Computed values

Crystal; Symmetry; Method; Remark; ΔEf [eV/atom]
Ta2NbMo2S10; Cm, monoclinic; r2SCAN; doubtful: it includes the strain energy of another functional's geometry; -1.1
ordered Cs2Sr0.5Ca0.5MgBi2; I-42m, tetragonal; PBEsol+D3; doubtful: it includes the strain energy of another functional's geometry; -0.7
SrZnGa2; Cmcm, orthorhombic; HSE06; doubtful: it includes the strain energy of another functional's geometry; -0.3
ZrMo6P4; P-6m2, hexagonal; r2SCAN; -; -0.6
Zr3PAs; Cmcm, orthorhombic; LDA; doubtful: it includes the strain energy of another functional's geometry; -1.0
CrAl12; Im-3, cubic; HSE06; doubtful: it includes the strain energy of another functional's geometry; 0.0
CaZnPb; P63mc; r²SCAN-L; doubtful: it includes the strain energy of another functional's geometry; -0.4
Rh4Pt; I4/m; PBEsol; -; 0.0
Sc3O; P6322; PBEsol; -; -1.5
BaAu3Bi3; P63/m, hexagonal; PET-MAD-S 1.6 (machine-learned potential); -; -0.4
Dy3PdIn5; P-62m, hexagonal; PBEsol; -; -0.6
Ti5Cu; Cmmm, orthorhombic; r2SCAN; -; 0.0
W4TeS7; Pm; HSE06+D3(BJ); -; -0.7
SrYCuSTe2; Cmcm; rSCAN; doubtful: it includes the strain energy of another functional's geometry; -1.6
Rh4Bi3PS4; R3, rhombohedral; WC; doubtful: it includes the strain energy of another functional's geometry; -0.5
SnGeSi2O8; P1; r2SCAN; -; -2.3
ZrNb2Pt; Ama2, orthorhombic; r2SCAN; -; -0.5
V2MnRu3; P4/mmm, tetragonal; PBEsol; not the ground state; -0.2
Ba3In2As4; C2/m, monoclinic; PET-MAD-S 1.6 (machine-learned potential); -; -1.1
SrAu2SnS4; I222, orthorhombic; r2SCAN; -; -0.8
LaNiGeN; P4/nmm, tetragonal; LDA; doubtful: it includes the strain energy of another functional's geometry; -1.1
ZrTaCSn; P-3m1, trigonal; PBEsol; -; -0.7
ScIn3Si4O14; R-3m, rhombohedral; PBEsol; -; -2.5
TaHf2S4Se2; Cm, monoclinic; rVV10; -; -1.2